Computed values

crystal & functional & minimum bond length from adsorbed-species carbon to surface ruthenium [angstrom] & d$_{max}$(C-C) within the adsorbate [angstrom] \\
\hline
CCC/Ru(10-15) & rev-vdW-DF2 & 2.01 & 1.39 \\